At the r2SCAN+rVV10 level, rhombohedral Y₂InSe in R3̄m shows a spectral width of the indefinite-permittivity range of 0.00 eV and a mean imaginary part of the interband dielectric function from 800 to 2500 nm of 19.
According to hybrid DFT (HSE06), Tl2HgZnCl6 in C2/m has a calculated minimum direct energy gap of 3.15 eV, a calculated band gap including spin-orbit coupling of 2.86 eV and a calculated Eg^dir (with SOC) of 3.14 eV.
At the DFT (r2SCAN) level, Ca2Pt3AuGa4 in P-4m2 shows a reflectivity for light of wavelength 450 nm of 62 %, a reflectivity for light of wavelength 550 nm of 63 %, a reflectivity for light of wavelength 633 nm of 70 % and a reflectivity for light of wavelength 650 nm of 71 %.
According to DFT (r2SCAN), TiTcRhSn in F-43m has a calculated bandgap energy of 0.00 eV.
At the DFT (r2SCAN) level, monoclinic Sr₄Sn₅Si₂ in P2/m shows a mean Bader atomic volume of strontium of 21.1 Å3, a mean Bader atomic volume of tin of 37.6 Å3 and a mean Bader atomic volume of silicon of 29.1 Å3.
At the r2SCAN+rVV10 level, monoclinic ZnPaCl₆ in C2/m shows a local magnetic moment on Pa of 0.92 μ_B.
At the DFT (r2SCAN) level, tetragonal ScFe₂B₂ in I4/mmm shows a dNN(B–B) of 1.84 Å, a shortest Fe–B bond length of 2.17 Å and a shortest Sc–B bond length of 2.56 Å.
According to DFT (r2SCAN), tetragonal TaNi₁₄Zn in P4/mmm has a partial DOS of Ta 5d states at EF per eV and Ta atom of 0.40, a partial DOS of Ni 3d states at EF per eV and Ni atom of 1.01 and a partial DOS of Zn 3d states at EF per eV and Zn atom of 0.012.
At the DFT (r2SCAN) level, orthorhombic Ba₃Pd₂Au₃ in Cmcm shows a Vzz(Pd) of 9.34 ×10²¹ V/m², a Pd quadrupolar asymmetry parameter ηQ of 0.35, a magnitude of the Pd quadrupole coupling constant of 149 MHz and a max. NQR freq. (Pd) of 43.7 MHz.
According to DFT (r2SCAN), orthorhombic Ba₁₄SrMg in Amm2 has a mean atomic volume of 62.4 A^3/atom.
At the DFT (r2SCAN) level, orthorhombic LaY₃Pt₂ in Pmc2₁ shows a second-order elastic constant C44 of 10.1 GPa, a second-order elastic constant C55 of 25.4 GPa and a second-order elastic constant C66 of 28.0 GPa.
According to DFT (r2SCAN), orthorhombic MgMn₃Rh₄ in Pmmm has a Vzz(Mg) of -0.08 ×10²¹ V/m², a Mg quadrupolar asymmetry parameter ηQ of 0.18, a magnitude of the Mg quadrupole coupling constant of 0.365 MHz and a max. NQR freq. (Mg) of 0.109 MHz.
According to r2SCAN+rVV10, triclinic InPSe₃S in P1 has a mean atomic volume of 26.8 A^3/atom.
According to DFT (r2SCAN), UOsB4 in Cmmm has a second-order elastic constant C44 of 235 GPa, a second-order elastic constant C55 of 160 GPa and a second-order elastic constant C66 of 201 GPa.
At the r2SCAN + SOC level, orthorhombic KMgAuSe₂ in Cmme shows a r2SCAN band gap with spin-orbit coupling of 2.22 eV.
According to DFT (r2SCAN), monoclinic TiSn(PO₄)₂ in P2₁/m has a second-order elastic constant C44 of 43.3 GPa, a second-order elastic constant C55 of 34.8 GPa, a second-order elastic constant C66 of 15.1 GPa, a second-order elastic constant C15 of 21.0 GPa, a second-order elastic constant C25 of 19.8 GPa and a second-order elastic constant C35 of 25.6 GPa.